Calculated properties

Formula  Space group  Case  Method  Peak τ-scaled power factor σS²/τ at 300 K [×10¹⁰ W/(m K² s)]  Peak τ-scaled power factor σS²/τ at 600 K [×10¹⁰ W/(m K² s)]  Peak τ-scaled power factor σS²/τ at 900 K [×10¹⁰ W/(m K² s)]
Al1 La3 Mg1 S7  No. 173  n-type carriers  HSE06 with spin–orbit coupling  5.7  10  13